gaseous CH2C≡CH⁻ (singlet, anion of: propargyl radical) was studied in ωB97X-D3(BJ), where its shortest distance between bonded carbon and hydrogen atoms equals 1.087 Å, its r_max(C–H) equals 1.092 Å, its minimum C-C bond length equals 1.276 Å and its longest C–C bond equals 1.351 Å.